Simulation summary

molybdenum dioxide, two-dimensional structure / rSCAN / CBM depth below vacuum: 5.91 eV
germanium selenide, two-dimensional structure, on the lattice of GeS / LDA / CBM depth below vacuum: 3.53 eV
ScSbTe3, two-dimensional structure / GGA-PBEsol / CBM depth below vacuum: 4.88 eV
BiSbS3, sheet, +2.4% biaxial strain in its plane / PBE0@PBE / CBM depth below vacuum: 4.70 eV
indium monosulfide, two-dimensional structure / r²SCAN / CBM depth below vacuum: 3.59 eV
In3GaSe3S, two-dimensional structure / HSE / CBM depth below vacuum: 4.18 eV
molybdenum trisulfide, two-dimensional structure, +0.5% biaxial strain in its plane / LDA / CBM depth below vacuum: 5.74 eV
HfSeO, two-dimensional structure, +1% biaxial strain in its plane / GGA-PBE (remark: doubtful) / CBM depth below vacuum: 2.45 eV
TiSn3S7Se, two-dimensional structure / GGA-PBE / CBM depth below vacuum: 5.95 eV
gallium selenide, two-dimensional structure, on the lattice of GaS / rSCAN / CBM depth below vacuum: 3.59 eV
W3MoS7Te, two-dimensional structure, +2.4% biaxial strain in its plane / PW91 (remark: doubtful) / CBM depth below vacuum: 4.14 eV
Sb2SeTe2, two-dimensional structure, -3% biaxial strain in its plane / LAK (remark: doubtful) / CBM depth below vacuum: 3.49 eV